Calculated properties

[hybrid DFT (HSE06)] bixbyite scandium oxide: calculated VBM–CBM gap = 5.69 eV [expt.: band gap = 6.3 eV (bixbyite)]
[r2SCAN+D4] Li₂Ge₂S₅ (Pmm2): enthalpy of formation = -0.80 eV atom⁻¹
[r2SCAN+rVV10] GaGe₂AsTe₆ (R3): enthalpy of formation = -0.10 eV atom⁻¹
[r2SCAN+rVV10] Li₄CuZnGe₂(112) surface (P-4m2): surface energy σ = 1.06 J/m²
[r2SCAN+U] Ni₂PtO₄ (Cmmm): shear elastic modulus = 69 GPa, modulus of elasticity = 179 GPa
[DFT (r2SCAN)] Mg₂PtHg(331) surface (Fm-3m): work function = 4.07 eV
[a learned potential, on a structure that the potential relaxed and DFT didn't] Ti6Os5Zn (P4/mmm): equilibrium volume V_0 from ML force field relaxation only (no DFT relaxation) = 14.66 A^3/atom, ΔE_f with both energy and relaxation from an ML potential instead of DFT = -0.620 eV atom⁻¹, MLIP energy above competing phases (MLIP-relaxed structure, no DFT relaxation) = 3 meV per atom
[DFT (r2SCAN)] Fe₂CoRh(102) surface (P4/mmm): work function = 4.82 eV
[DFT (r2SCAN)] Ba₃Bi₄O₁₂ (Im-3m): electrical resistivity of a square nanowire 8 nm wide at 300 K (r2SCAN) = 78.4 μΩ·cm
[AMSET without the carriers' screening of phonons (r2SCAN's bands fitted to HSE06's, with spin-orbit coupling)] HgInAlSe₄ (I-4): ratio of POP to total scattering rate for holes in the pristine crystal at T = 600 K = 95 %, AMSET p-type PF_best/PF_worst at 600 K and the optimal doping for the best axis = 2.0, AMSET best-axis power factor S²σ at optimal hole doping at 600 K = 6.7 μW/(cm K²), hole conductivity σ_p from AMSET (10¹⁹ holes/cm³, 600 K) = 13 S/cm, AMSET carrier mobility at a p-type doping level of 10¹⁹ cm⁻³ and T = 600 K = 8 cm2/V·s
[hybrid DFT (HSE06)] ordered Sn₀.₈Si₀.₂Te (P1): calculated minimum direct band gap = 0.38 eV
[DFT (r2SCAN)] rock-salt NbC (Fm-3m): theoretical density = 7.74 g/cm3, energy above the lowest-energy combination of other phases = 7 meV per atom, atomisation energy per atom = 7.66 eV atom⁻¹, Fermi-level density of states = 0.35 per eV per atom [expt.: density = 7.82 g/cm³ (cubic, theoretical (fully dense)), cohesive energy = 8.17 eV per atom (cubic, atomization energy from thermochemical data at 298 K)]
[DFT (r2SCAN)] body-centered cubic tantalum: theoretical density = 16.65 g/cm3, energy above the lowest-energy combination of other phases = 9 meV per atom, atomisation energy per atom = 7.96 eV atom⁻¹, Fermi-level density of states = 1.23 per eV per atom [expt.: density = 16.6 g/cm³ (bulk), cohesive energy = 8.12 eV per atom (heat of sublimation)]
[DFT (r2SCAN)] TiSnF6 (P1): volume = 14.4 A^3/atom
[r2SCAN+rVV10] RbAgCdTe₂(010) surface (Pnma): surface energy σ = 0.38 J/m²
[DFT (r2SCAN)] perovskite CaNiH₃: theoretical density = 3.94 g/cm3, energy above the lowest-energy combination of other phases = -22 meV per atom, atomisation energy per atom = 3.27 eV atom⁻¹, Fermi-level density of states = 0.16 per eV per atom